First-principles data

At the r²SCAN with independent particles and HSE06's gap, at 150 nm level, Na2ThF6 (space group P321) (gap: HSE06, wavelength: 150, thickness: 500) shows a real part of the refractive index at 150 nm (provided the direct gap exceeds the photon energy) of 1.71 and a Δn at 150 nm (for hν < direct E_g) of 0.007.